Compound	Symmetry	Case	Theory	Néel point calculated by the linear-response method [K]
Co1 I5 K3	Pnma	transition: Néel	r2SCAN+U linear response, Monte Carlo	6.0